First-principles data

Task: estimate the r²SCAN+rVV10 result for GePbTe₂ in R-3m, #166.
Answer: electron density-of-states effective mass 0.78 m₀, Nc at 300 K 1.7e+19 cm^-3, energy separation to the next conduction band 0.10 eV, hole eff. mass 0.12 m₀, mdh* 0.24 m₀ and effective density of states in the valence band at 300 K 2.9e+18 cm^-3

Q: What does r²SCAN+rVV10 give for NaPbVO4 in P21/m?
A: The electron density-of-states effective mass is 3.3 m₀, the Nc at 300 K is 1.5e+20 cm^-3, the energy separation to the next conduction band is 0.08 eV, the hole eff. mass is 1.9 m₀, the mdh* is 3.4 m₀ and the effective density of states in the valence band at 300 K is 1.5e+20 cm^-3.

Q: What does r²SCAN+rVV10 give for HfK₂MnSe₄ in P2/m, #10?
A: The electron density-of-states effective mass is 1.4 m₀, the Nc at 300 K is 4.1e+19 cm^-3, the CB1–CB2 separation within the CBM spin channel is 0.43 eV, the hole eff. mass is 1.5 m₀, the mdh* is 3.4 m₀ and the effective density of states in the valence band at 300 K is 1.6e+20 cm^-3.

Task: estimate the r²SCAN+U result for Br₆LiRbU in P-31c, #163.
Answer: electron density-of-states effective mass 13 m₀, Nc at 300 K 1.2e+21 cm^-3, CB1–CB2 separation within the CBM spin channel 0.00 eV, energy separation to the opposite-spin conduction band minimum 1.01 eV, hole eff. mass 18 m₀ and mdh* 12 m₀

Task: estimate the r²SCAN result for Cm4Zr3TiO14 in R-3m.
Answer: electron density-of-states effective mass 1.1 m₀, Nc at 300 K 3e+19 cm^-3, CB1–CB2 separation within the CBM spin channel 0.24 eV, energy separation to the opposite-spin conduction band minimum 0.01 eV, hole eff. mass 3.8 m₀ and mdh* 2.3 m₀

Task: estimate the r²SCAN+rVV10 result for MoSeS3Cl in P-1.
Answer: electron density-of-states effective mass 3.2 m₀, Nc at 300 K 1.5e+20 cm^-3, energy separation to the next conduction band 0.42 eV, hole eff. mass 2.2 m₀, mdh* 2.8 m₀ and effective density of states in the valence band at 300 K 1.2e+20 cm^-3

Task: estimate the r²SCAN+rVV10 result for AsBrHg₃Se₄ in P6₃mc, #186.
Answer: electron density-of-states effective mass 0.37 m₀, Nc at 300 K 5.6e+18 cm^-3, energy separation to the next conduction band 0.21 eV, hole eff. mass 1.7 m₀, mdh* 6.1 m₀ and effective density of states in the valence band at 300 K 3.7e+20 cm^-3

Task: estimate the r²SCAN+rVV10 result for C₃₂H₄₀Cl₄N₂Pd in P-1, #2.
Answer: electron density-of-states effective mass 17 m₀, Nc at 300 K 1.7e+21 cm^-3, energy separation to the next conduction band 1.18 eV, mdh* 14 m₀, effective density of states in the valence band at 300 K 1.4e+21 cm^-3 and splitting of the top two valence bands 0.03 eV

Q: What does r²SCAN+rVV10 give for C₁₆H₂₈N₂NiO₁₀S₄ in P-1, #2?
A: The electron density-of-states effective mass is 2.7 m₀, the Nc at 300 K is 1.1e+20 cm^-3, the energy separation to the next conduction band is 0.84 eV, the hole eff. mass is 23 m₀, the mdh* is 12 m₀ and the effective density of states in the valence band at 300 K is 1.1e+21 cm^-3.

Task: estimate the r²SCAN result for K2Sn2O3 in I213.
Answer: electron density-of-states effective mass 2.5 m₀, Nc at 300 K 1e+20 cm^-3, energy separation to the next conduction band 0.00 eV, hole eff. mass 0.27 m₀, mdh* 0.26 m₀ and effective density of states in the valence band at 300 K 3.4e+18 cm^-3

Task: estimate the r²SCAN result for Ba₂BiLaO₆ in P2₁/c, #14.
Answer: electron density-of-states effective mass 0.54 m₀, Nc at 300 K 9.8e+18 cm^-3, energy separation to the next conduction band 0.00 eV, hole eff. mass 5.0 m₀, mdh* 11 m₀ and effective density of states in the valence band at 300 K 8.9e+20 cm^-3

Q: What does r²SCAN+rVV10 give for Cl₄Cs₂O₂Os in I4/mmm, #139?
A: The electron density-of-states effective mass is 11 m₀, the Nc at 300 K is 9.1e+20 cm^-3, the energy separation to the next conduction band is 0.00 eV, the hole eff. mass is 2.7 m₀, the mdh* is 5.8 m₀ and the effective density of states in the valence band at 300 K is 3.5e+20 cm^-3.

Q: What does r²SCAN give for CsO₅PaSr₂ in Immm, #71?
A: The electron density-of-states effective mass is 16 m₀, the Nc at 300 K is 1.5e+21 cm^-3, the energy separation to the next conduction band is 0.30 eV, the hole eff. mass is 10 m₀, the mdh* is 12 m₀ and the effective density of states in the valence band at 300 K is 1.1e+21 cm^-3.

Q: What does r²SCAN give for Ag₂Cl₈Mg₃ in C2/m, #12?
A: The electron density-of-states effective mass is 0.40 m₀, the Nc at 300 K is 6.4e+18 cm^-3, the energy separation to the next conduction band is 1.36 eV, the hole eff. mass is 2.7 m₀, the mdh* is 5.2 m₀ and the effective density of states in the valence band at 300 K is 3e+20 cm^-3.

Q: What does r²SCAN+U give for MgMnWO6 in P42nm?
A: The electron density-of-states effective mass is 1.3 m₀, the Nc at 300 K is 3.7e+19 cm^-3, the CB1–CB2 separation within the CBM spin channel is 0.27 eV, the hole eff. mass is 1.9 m₀, the mdh* is 1.8 m₀ and the effective density of states in the valence band at 300 K is 6.2e+19 cm^-3.

Task: estimate the r²SCAN+rVV10 result for C₁₈H₁₄CuN₈ in P-1, #2.
Answer: electron density-of-states effective mass 11 m₀, Nc at 300 K 9.4e+20 cm^-3, CB1–CB2 separation within the CBM spin channel 0.96 eV, energy separation to the opposite-spin conduction band minimum 1.00 eV, hole eff. mass 18 m₀ and mdh* 9.3 m₀

Task: estimate the r²SCAN+rVV10 result for KPdAsS4 in I4/mcm.
Answer: electron density-of-states effective mass 1.4 m₀, Nc at 300 K 4e+19 cm^-3, energy separation to the next conduction band 0.38 eV, hole eff. mass 2.1 m₀, mdh* 2.0 m₀ and effective density of states in the valence band at 300 K 7e+19 cm^-3

Q: What does r²SCAN give for BS₃Tb in Pna2₁, #33?
A: The electron density-of-states effective mass is 7.6 m₀, the Nc at 300 K is 5.2e+20 cm^-3, the energy separation to the next conduction band is 0.00 eV, the hole eff. mass is 2.3 m₀, the mdh* is 6.9 m₀ and the effective density of states in the valence band at 300 K is 4.5e+20 cm^-3.

Task: estimate the r²SCAN+rVV10 result for C₂₂H₂₈N₂O₂S₂ in C2, #5.
Answer: electron density-of-states effective mass 6.5 m₀, Nc at 300 K 4.2e+20 cm^-3, energy separation to the next conduction band 0.53 eV, hole eff. mass 7.4 m₀, mdh* 6.8 m₀ and effective density of states in the valence band at 300 K 4.5e+20 cm^-3

Task: estimate the r²SCAN result for filled skutterudite Fe₄P₁₂U.
Answer: electron density-of-states effective mass 11 m₀, Nc at 300 K 9.1e+20 cm^-3, CB1–CB2 separation within the CBM spin channel 0.17 eV, energy separation to the opposite-spin conduction band minimum 0.65 eV, hole eff. mass 0.88 m₀ and mdh* 0.56 m₀

Task: estimate the r²SCAN result for AlGaLi₂Se₄ in I-4, #82.
Answer: electron density-of-states effective mass 0.34 m₀, Nc at 300 K 4.9e+18 cm^-3, energy separation to the next conduction band 0.35 eV, hole eff. mass 0.92 m₀, mdh* 0.94 m₀ and effective density of states in the valence band at 300 K 2.3e+19 cm^-3

Q: What does r²SCAN+rVV10 give for C3H8N10O4 in P-1?
A: The electron density-of-states effective mass is 9.6 m₀, the Nc at 300 K is 7.4e+20 cm^-3, the energy separation to the next conduction band is 0.14 eV, the hole eff. mass is 11 m₀, the mdh* is 11 m₀ and the effective density of states in the valence band at 300 K is 9.4e+20 cm^-3.

Q: What does r²SCAN give for Ba₅Bi₂O₁₁ in C2, #5?
A: The electron density-of-states effective mass is 1.1 m₀, the Nc at 300 K is 2.7e+19 cm^-3, the energy separation to the next conduction band is 0.07 eV, the hole eff. mass is 5.8 m₀, the mdh* is 6.4 m₀ and the effective density of states in the valence band at 300 K is 4e+20 cm^-3.

Task: estimate the r²SCAN result for CuHfKSSe₂ in Cmcm, #63.
Answer: electron density-of-states effective mass 1.5 m₀, Nc at 300 K 4.6e+19 cm^-3, energy separation to the next conduction band 0.01 eV, hole eff. mass 0.57 m₀, mdh* 0.97 m₀ and effective density of states in the valence band at 300 K 2.4e+19 cm^-3

Q: What does r²SCAN give for AsCa₃O₆ in Cmc2₁, #36?
A: The electron density-of-states effective mass is 6.0 m₀, the Nc at 300 K is 3.7e+20 cm^-3, the CB1–CB2 separation within the CBM spin channel is 0.00 eV, the hole eff. mass is 4.1 m₀, the mdh* is 6.4 m₀ and the effective density of states in the valence band at 300 K is 4e+20 cm^-3.

Task: estimate the r²SCAN result for GaLa₂O₇Sb in Imma, #74.
Answer: electron density-of-states effective mass 0.37 m₀, Nc at 300 K 5.6e+18 cm^-3, energy separation to the next conduction band 1.74 eV, hole eff. mass 5.4 m₀, mdh* 9.0 m₀ and effective density of states in the valence band at 300 K 6.8e+20 cm^-3

Task: estimate the r²SCAN+rVV10 result for O₂Pd in R-3m, #166.
Answer: electron density-of-states effective mass 3.9 m₀, Nc at 300 K 2e+20 cm^-3, energy separation to the next conduction band 1.05 eV, hole eff. mass 3.8 m₀, mdh* 8.4 m₀ and effective density of states in the valence band at 300 K 6.1e+20 cm^-3

Q: What does r²SCAN give for Ti₂O(AsO₄)₂·H₂O in C2, #5?
A: The electron density-of-states effective mass is 11 m₀, the Nc at 300 K is 9.6e+20 cm^-3, the energy separation to the next conduction band is 0.01 eV, the hole eff. mass is 4.2 m₀, the mdh* is 8.8 m₀ and the effective density of states in the valence band at 300 K is 6.6e+20 cm^-3.

Task: estimate the r²SCAN+U result for La2CuCoO6 in P21/c.
Answer: electron density-of-states effective mass 2.3 m₀, Nc at 300 K 8.5e+19 cm^-3, CB1–CB2 separation within the CBM spin channel 0.00 eV, energy separation to the opposite-spin conduction band minimum 0.35 eV, hole eff. mass 0.63 m₀ and mdh* 1.1 m₀

Task: estimate the r²SCAN result for NASICON-type BaO₂₄P₆Zr₄.
Answer: electron density-of-states effective mass 9.1 m₀, Nc at 300 K 6.9e+20 cm^-3, energy separation to the next conduction band 0.00 eV, hole eff. mass 19 m₀, mdh* 19 m₀ and effective density of states in the valence band at 300 K 2.1e+21 cm^-3

Q: What does r²SCAN give for Fe₃Ge₂V₂ in R3m, #160?
A: The electron density-of-states effective mass is 1.3 m₀, the Nc at 300 K is 3.6e+19 cm^-3, the energy separation to the next conduction band is 0.53 eV, the hole eff. mass is 1.6 m₀, the mdh* is 4.2 m₀ and the effective density of states in the valence band at 300 K is 2.2e+20 cm^-3.

Q: What does r²SCAN give for Cu₂O₁₁Ta₄ in C2/c, #15?
A: The electron density-of-states effective mass is 2.1 m₀, the Nc at 300 K is 7.6e+19 cm^-3, the energy separation to the next conduction band is 0.09 eV, the hole eff. mass is 1.5 m₀, the mdh* is 1.5 m₀ and the effective density of states in the valence band at 300 K is 4.6e+19 cm^-3.